DFT results

According to GLLB-SC, Sn3GeSi2N8 (Pm) ((100)-plane biaxial strain: +1.5%) has an electron effective mass m* of 0.26 m_e.